the reaction MoOF3* → MoOF2* + F* on Mo(110) precovered with 10.7 O per nm², 1.12 nm² cell
functional: harmonic transition-state theory on r²SCAN+rVV10//rev-vdW-DF2
remark: the same calculation in rev-vdW-DF2 missed its lab check on clean surfaces' barriers; the layer rearranges into a higher form than its reference, and a lower one may exist; an adsorbed state may be short-lived; the layer has a lower arrangement that the search missed
log₁₀(k_−1/s⁻¹), reverse step, per site with θ = 1 for each reacting adsorbate, T = 300 °C: 3.9

tetragonal (P42/nmc) Hf0.5Zr0.5O2 with Mg on 3.12% of the cation sites and compensating vacancies on 1.56% of the O sites, clamped to the polar phase's (111) plane at 0% biaxial strain, in its own lowest orientation, one quasi-random Zr16Hf15MgO63 cell
functional: DFT (PBEsol)
remark: the same calculation in r2SCAN+rVV10 missed its lab check
average clamped static dielectric constant: 58.7
clamped static out-of-plane κ for a fourfold axis about 55° to the film normal: 64.4
smallest principal static relative permittivity, strain-clamped: 20.2
intermediate principal value of the clamped static dielectric tensor: 68.9
largest principal low-frequency dielectric constant, clamped (fixed strain): 87.1